O_2Ge≡Si• center near the SiO2/Ge(001) interface, 1.1 Å into the amorphous SiO2 from interface 2, total charge 0, reaction: Si• + HCl → Si-Cl + H / HISS (remark: one path at one site in one model; the products have a lower arrangement; not checked against measurements) / energy of the reaction-path end point relative to the neutral dangling bond and HCl at infinite separation: 0.64 eV